| Formula | Case | Method | Remark | Result |
|---|---|---|---|---|
| initially bare Si(100), with buckled dimers (p(2×2)), after adsorbing 3.4 I per nm² | 1.18 nm² cell | r2SCAN+rVV10 | this method missed its lab check on level shifts | ΔE$_{vac}$ vs. the unmodified surface (referenced to the potential deep in the slab) 0.14 eV |
| pristine Ir(111) slab | band of the antisymmetric N-C stretch of CH3 bonded to N (mixed with the rock of CH3 bonded to N; the higher in wavenumber of 2 such; 3 modes per cell) at the reacting site after the step Hf(NMe2)4 → Hf(NMe2)3* + NMe2*, 1.0 nm² surface cell | DFT (PBEsol) | the product may have lower forms | average length of the stretching bonds 1.452 Å |